Calculated properties

When an O atom (bonded to 1 In, 1 Ga and 1 Zn; 2.85 Å from the defect) at an O vacancy holding one H (charge -1; as H on metal; the missing O was bonded to 2 In and 2 Zn; nearest metals Zn at 1.9 Å, In at 2.0 Å, In at 2.5 Å, Zn at 2.8 Å and In at 3.5 Å) in amorphous InGaZnO4 (cooled at 270 K/ps) is calculated with r²SCAN (remark: such values missed their lab check; a learned potential made the glass; metals trap two of the electrons, and in HSE06 such forms are almost never as stable as charge +1; includes a lasting rearrangement of the glass), the ¹⁷O C_Q is 5.72 MHz and the EFG asymmetry parameter η is 0.48.